DFT results

r2SCAN+D3(BJ) run on C3H9ClSi (P21/m), +5.4% shear strain between [001] and [010] finished: mean electron effective mass = 0.54 electron masses
DFT (r2SCAN) run on Cs₂Sn₂STe₂ (C2/m) finished: mean electron effective mass = 0.64 electron masses
rSCAN run on Cs₃TaS₄ (I4̄2m) finished: mean electron effective mass = 0.91 electron masses
DFT (r2SCAN) run on ScAg₂BiS₄ (P2/m) (remark: doubtful) finished: mean electron effective mass = 0.24 electron masses
r2SCAN+D3(BJ) run on C₁₈H₁₂As₄ (P1̄) (remark: doubtful: the cells may differ in a second way, such as a distortion that only some of them made, so their differences needn't come from the stated change) finished: mean electron effective mass = 0.72 electron masses
r2SCAN+D4 run on C₆H₄N₂O₄ (P2₁/c), at 3 GPa finished: mean electron effective mass = 2.22 electron masses
hybrid DFT (HSE06) run on SiO₂ (Cc) finished: mean electron effective mass = 0.57 electron masses [experiment: SiO2 (amorphous): electron mass 0.5 m_e (film, tunnelling effective mass, thermally grown thin oxide, Fowler-Nordheim tunnelling)]
DFT (r2SCAN) run on SnCdO₂ (P2₁/m) finished: mean electron effective mass = 0.42 electron masses
DFT-PBEsol run on GeSe2 (Fdd2), +1.8% shear strain between [100] and [010] finished: mean electron effective mass = 1.01 electron masses
hybrid DFT (HSE06) run on baddeleyite-type TiO₂ (P2₁/c), +1% uniaxial strain along [010] (remark: doubtful) finished: mean electron effective mass = 1.87 electron masses [experiment: unstrained TiO2 (anatase, I41/amd): electron mass 1 m_e (smallest effective mass, slightly oxygen-deficient)]
r2SCAN+rVV10 run on Si₂H₂Cl₄ (P2₁/c), +1.5% uniaxial strain along [001] (remark: doubtful) finished: mean electron effective mass = 1.82 electron masses
rVV10 run on C₆Br₆ (P2₁/c) finished: mean electron effective mass = 0.60 electron masses
HSEsol run on Na₂CuCl₃ (I4/mmm) finished: mean electron effective mass = 0.37 electron masses
DFT (r2SCAN) run on LaBiO₃ (C2/m) (remark: doubtful: two programs disagree under PBEsol) finished: mean electron effective mass = 1.54 electron masses
hybrid DFT (HSE06) run on wurtzite-derived Zn₂PN₃, +1.2% uniaxial strain along [100] finished: mean electron effective mass = 0.34 electron masses
r2SCAN+D3(BJ) run on Mg2Pb3S3Se2 (Imm2) finished: mean electron effective mass = 0.30 electron masses
optB88-vdW run on Ge₂H₆O₂S (Cmcm) finished: mean electron effective mass = 0.79 electron masses
DFT-PBEsol run on Mg₈SeTe₇ (Fmm2) finished: mean electron effective mass = 0.18 electron masses
r2SCAN+rVV10 run on MoH3F3 (R3m), at 8 GPa finished: mean electron effective mass = 2.73 electron masses
HSE06+D3 run on CH₃N₃O₂Se (P1̄), on the lattice of CH3N3O2S finished: mean electron effective mass = 3.38 electron masses
DFT (r2SCAN) run on Li₃MoO₃Br₃ (R3) finished: mean electron effective mass = 2.47 electron masses
r2SCAN+rVV10 run on WMo₃S₂Te₆ (Imm2) finished: mean electron effective mass = 0.61 electron masses
r2SCAN+D3(BJ) run on W₂MoSe₄Te₂ (P3m1), +1.5% biaxial strain in the (0001) plane finished: mean electron effective mass = 0.43 electron masses
DFT (r2SCAN) run on M'-LuTaO₄, +0.75% biaxial strain in the (010) plane finished: mean electron effective mass = 2.01 electron masses
DFT (r2SCAN) run on Ca6W2N6O (R-3), at 6 GPa finished: mean electron effective mass = 1.45 electron masses
DFT (LDA) run on SrGe₂I₆ (C2/m), +2% biaxial strain in the (001) plane, other dimensions held finished: mean electron effective mass = 0.45 electron masses
HSE06+D3 run on C4H12Br4FeAs (F-43m), at 3 GPa (remark: doubtful) finished: mean electron effective mass = 2.13 electron masses
DFT (r2SCAN) run on Ga₅P₂AsSb₂ (I4̄m2), -3% biaxial strain in the (001) plane, other dimensions held finished: mean electron effective mass = 0.15 electron masses
EV93 run on Pb₃ZnSTe₃ (R3m) finished: mean electron effective mass = 0.54 electron masses
r2SCAN+D3(BJ) run on C₇H₈S (P2₁), +3.6% biaxial strain in the (010) plane, other dimensions held finished: mean electron effective mass = 1.44 electron masses
DFT (r2SCAN) run on LuGa₂Al₄P₇ (Imm2), at 1 GPa finished: mean electron effective mass = 1.92 electron masses
MS1 run on IrBiSe (P2₁3), -0.8% uniaxial strain along [111] finished: mean electron effective mass = 0.26 electron masses